InGaZnO$_{4}$ (amorphous), O atom (bonded to 4 In; 2.74 Å from the defect) at an O vacancy holding one H (charge -1; as H on metal; the missing O was bonded to 1 In, 1 Ga and 1 Zn; nearest metals In at 1.8 Å, Zn at 1.9 Å, Ga at 2.1 Å, In at 2.7 Å and In at 3.5 Å)
functional: HSE06 on r2SCAN geometries
remark: such values missed their lab check; a learned potential made the glass; it may ionize in a larger cell; metals trap two of the electrons, and in HSE06 such forms are almost never as stable as charge +1
nuclear quadrupole coupling constant C_Q of ¹⁷O: 3.03 MHz